Calculations on Ta<sub>2</sub>W<sub>2</sub>S<sub>3</sub>Se<sub>5</sub> (space group Cm) with r2SCAN+D3(BJ) yield a mean nearest-neighbour (NN) distance of tungsten for a coordination number of 6 of 2.512 Å.
Calculations on Zr<sub>2</sub>CrWTa<sub>4</sub>C<sub>8</sub> (space group P-1) with r²SCAN yield a mean nearest-neighbour (NN) distance of tungsten for a coordination number of 6 of 2.227 Å.
With r2SCAN+D3(BJ), we obtain for Nb<sub>2</sub>MoWSe<sub>8</sub> (space group Pmm2) a mean nearest-neighbour (NN) distance of tungsten for a coordination number of 6 of 2.544 Å.